compound	system	method	remark	ΔE_mix vs. isostructural 2D InGaSeTe and 2D InGaSTe [meV/atom]
In3Ga3SeS2Te3	nanosheet	PBE	doubtful: it includes the strain energy of another functional's geometry	-1.894